Computed values

CdZnGeO4 (Imma) | MACE-MPA-0 (machine-learned potential) | bulk modulus B: 134 GPa
InGaAlN3 (P3m1) | PET-OMat-S (machine-learned potential) | bulk modulus B: 193 GPa
Si3C2Ge (Cm) | PET-MAD-S 1.6 (machine-learned potential) | bulk modulus B: 154 GPa
Sn5C3 (P-43m) | MACE-MPA-0 (machine-learned potential) | bulk modulus B: 103 GPa